First-principles data

compound; space group; system; method; surface energy [J/m^2]
Ba2Sc2O5; Pbam; (110) surface; DFT (r2SCAN); 0.83
HfTaN; P4/nmm; (110) surface; DFT (PBEsol); 2.14
Ga2AgLiTe4; I-4; (100) slab; DFT (r2SCAN); 0.41
Zr4GeSb7; Pm; (100) slab; DFT (r2SCAN); 0.92